Simulation summary

At the DFT-r2SCAN level, Hf<sub>2</sub>Ta<sub>3</sub>WSn<sub>2</sub> [Pm, no. 6] (remark: doubtful: it includes the strain energy of another functional's geometry) shows a ΔH<sub>mix</sub> relative to HfW<sub>2</sub>Sn (P21/m) and HfTa<sub>2</sub>Sn (P21/m) of -27.85 meV per atom.